Within LDA, GeI2 in No. 186 is found to have a harmonic mean of the directional hole effective masses of 1.369 m_0.